rev-vdW-DF2//r2SCAN+rVV10 predicts that the reaction Ti(acnac)* + Hacnac(g) → Ti(acnac)2* + H* (on O) (acnac = 4-iminopent-2-en-2-olate) at a top Ti atom (originally bonded to 5 O) on clean (110) facet of rutile-structured TiO2 (surface area of 1.15 nm² per cell) (remark: not checked against measurements; a state may be metastable; crowded by its periodic images; sensitive to the slab's thickness) has a ΔE_rxn for the ligand-uptake step of -0.44 eV.

RPBE on r2SCAN+rVV10 geometries gives a shorted capacitor of wurtzite GaN (0001) between SrO-ended SrNbO3(001) electrodes (8 cation planes thick, cubic perovskite SrNbO3 strained to fit the film, abrupt single-domain model) (remark: the same calculation in r2SCAN+rVV10 missed its lab check; an electrode reconstructed; carriers spilled into the film in r2SCAN+rVV10, so barriers and fields reflect a pinned band edge, not the interface; includes any change in the interface's bonding) a Φ_n(P away from electrode) − Φ_n(P toward electrode) of 2.62 eV.

RPBE ΔSCF on r2SCAN+rVV10 geometries predicts that an N atom (in C12H30MoN4; bonded to 2 C and Mo) of reacted Mo(NtBu)2(NMe2)2 (split into C10H24MoN3 (on W) and C2H6N (on W)) on clean W(110) surface (adsorbed at an areal density of 0.67/nm²) (remark: not checked against measurements; other products may be lower) has a core-level N 1s binding-energy shift (relative to N bonded to 2 C and Mo in gaseous Mo(NtBu)2(NMe2)2, after adding the adsorbate-free surface's work function) of -0.51 eV.

RPBE gives diffusion of the pair of substitutional Ti and a vacancy on Al sites along the Σ11 (113)[1-10] symmetric tilt grain boundary in L12 Al3Sc (remark: not checked against measurements; not relaxed in its magnetic state) a defect formation energy at the boundary minus that of the same defect in bulk Al3Sc of -0.12 eV.

r²SCAN predicts that Ru migration by the vacancy mechanism in OsAl [Pm-3m] (on Al's site, paired with a vacancy of Al) (remark: in the lowest pair an atom of Os has filled the Al vacancy and left its own site empty) has a net atomic charge of Ru from Bader analysis, lowest-energy state of 0.03 e, a m_Ru, lowest-energy state of 0.45 Bohr magnetons, a relaxation volume in the lowest-energy state of -1.0 Å^3, a shortest Ru-Os distance in the lowest-energy state of 2.55 angstrom and a shortest Ru-Al distance in the lowest-energy state of 2.84 angstrom.

HSE predicts that Ca on the Al site paired with Zn on the Al site in alpha-alumina (charge-state-specific ground-state geometry) (remark: the pair may not be bound; not checked against measurements) has a lowest principal value of the elastic dipole tensor for q = -2, E_F = E_VBM (positive = expansive) of 17.3 eV, a middle of the three eigenvalues of the elastic dipole P, charge state q = -2, Fermi level pinned at the VBM, P > 0 for expansion of 38.3 eV and a maximum principal elastic dipole, charge -2, E_F − E_VBM = 0 (positive for expansion) of 42.0 eV.

r2SCAN+rVV10 gives a free-standing (112) film of 8 cation layers cut from tetragonal (P42/nmc) Hf0.5Zr0.5O2 (indexed on a 3.6 × 3.6 × 5.2 Å cell, Hf and Zr in alternate planes, with 1 HCl taken up on each face per 37 Å² cell) (remark: not checked against measurements; it may have no barrier to the lower form; sensitive to the arrangement of H; only metastable) a relative change in interlayer spacing from the bulk value for cation layers 1 and 2 (layer 1 at the face with the higher vacuum level) of -7.8 %, a relative change in interlayer spacing from the bulk value for cation layers 2 and 3 (layer 1 at the face with the higher vacuum level) of 4.4 %, a relative change in interlayer spacing from the bulk value for cation layers 3 and 4 (layer 1 at the face with the higher vacuum level) of 0.1 %, a relative change in interlayer spacing from the bulk value for cation layers 4 and 5 (layer 1 at the face with the higher vacuum level) of -0.3 %, a relative change in interlayer spacing from the bulk value for cation layers 5 and 6 (layer 1 at the face with the higher vacuum level) of 0.4 % and a relative change in interlayer spacing from the bulk value for cation layers 6 and 7 (layer 1 at the face with the higher vacuum level) of 2.3 %.

r2SCAN on r2SCAN+rVV10 geometries gives intact adsorbed AsH3 on HfO2(-111) (monoclinic, fluorinated, F coverage 18.3 nm⁻²) (adsorbed at an areal density of 0.76/nm²) (remark: the surface is metastable, as it has a lower form; a bond of the surface opens) an adsorbate-induced vacuum level shift relative to the adsorbate-free surface of -0.43 eV.

r2SCAN on HSE06 geometries predicts that Si on Hf's site next to Ti on Hf's site in HfSiO4 [I41/amd] (charge +1, spin 1/2, about C1 symmetry, nucleus: Ti with 7 O at 1.88 to 2.17 Å, part of the defect, 5.41 Å from the atom with the most spin) has a net spin within the atom's Voronoi cell of -0.001 electrons.

RPBE gives Nb at the Σ7 (0001) twist GB in hcp Ru (1.33 nm² per solute atom) (remark: the same calculation in r2SCAN missed its lab check) an impurity segregation energy from substitutional solution in bulk ruthenium, energetically most favourable site (negative if bound) of -0.31 eV.

rev-vdW-DF2 gives CH3 adsorbed on Al/Rh-terminated RhAl(110) precovered with 4.0 Cl per nm² (1.01 nm² cell) a net charge of the adsorbed species by Bader analysis of -0.36 e, a work function change upon adsorption, ΔΦ of 0.09 eV and an upper end of the adsorbate's harmonic vibrational spectrum of 3040 cm⁻¹.

ωB97M-V//r2SCAN+rVV10 predicts that the reaction O-H* + O-Sb(OEt)2* → (O)2Sb(OEt)* + EtOH (later ligand exchange; following O-H* + Sb(OEt)3 → O-Sb(OEt)2* + EtOH; the grafted Sb is bonded to one O of the surface) on amorphous SiO2 with 4.1 OH per nm² (1.45 nm² cell) (remark: not checked against measurements; one patch of a glass that a learned potential made) has a reaction energy including product desorption of 0.77 eV, a reaction energy with products still adsorbed of 0.66 eV and an E_des of the gaseous product of 0.12 eV.